| Crystal | Space group | Case | Theory | Result |
|---|---|---|---|---|
| Sr5Ga9 | C2/m | neutral Ga vacancy (3-fold site), 42-atom cell | r2SCAN | electronic DOS in a window of about ±0.4 eV centered on the Fermi energy 0.394 states/eV per atom |
| Sc2SbTe | R-3m | Mo substituting for Sc, 1 in 14 | LDA | electronic DOS in a window of about ±0.4 eV centered on the Fermi energy 0.573 states/eV per atom |
| Ti3NTe | Cmcm | - | PBEsol | electronic DOS in a window of about ±0.4 eV centered on the Fermi energy 0.699 states/eV per atom |
| Fe4Pt5Ni4 | P-1 | neutral Ni antisite on the Pt site (Ni(Pt)) (next to 4 Fe and 8 Pt), 26 atoms/cell | PBEsol | electronic DOS in a window of about ±0.4 eV centered on the Fermi energy 0.987 states/eV per atom; spin polarization near the Fermi level -46.01 %; net spin magnetic moment per cell 32.18 μB; largest atomic spin magnetic moment 2.927 μB |
| Mg4Ir2GeSi | P-6m2 | As at the Ge position (As(Ge)), substituted fraction x = 1/4 | LDA+SOC | electronic DOS in a window of about ±0.4 eV centered on the Fermi energy 0.265 states/eV per atom |
| HfW2RuO8 | Cmm2 | - | AM05 | electronic DOS in a window of about ±0.4 eV centered on the Fermi energy 0.334 states/eV per atom |
| Mg2ScCu | C2/m | Cd substituting for Mg (12-fold site), 1 in 16 | LDA | electronic DOS in a window of about ±0.4 eV centered on the Fermi energy 0.689 states/eV per atom |
| Ir3Rh3Al8 | Pm | - | BEEF-vdW | electronic DOS in a window of about ±0.4 eV centered on the Fermi energy 0.420 states/eV per atom; ΔE_mix vs. R-3m Ir3Al4 and R-3m Rh3Al4 13.22 meV per atom |
| CaScSe2 | P4/mmm | - | PBEsol | electronic DOS in a window of about ±0.4 eV centered on the Fermi energy 0.414 states/eV per atom |
| Sr5InGa5 | P-6m2 | Ca at the Sr position (Ca(Sr)) (5-fold site), substituted fraction x = 1/15 | r2SCAN | electronic DOS in a window of about ±0.4 eV centered on the Fermi energy 0.505 states/eV per atom |
| Sr2IrCoSi2 | P-4m2 | neutral Ir-on-Si antisite, 24-atom cell | LDA | electronic DOS in a window of about ±0.4 eV centered on the Fermi energy 0.676 states/eV per atom |
| HfSnTe4 | P3m1 | Al at the Sn position (Al(Sn)), substituted fraction x = 1/4 | rev-vdW-DF2 | electronic DOS in a window of about ±0.4 eV centered on the Fermi energy 0.423 states/eV per atom |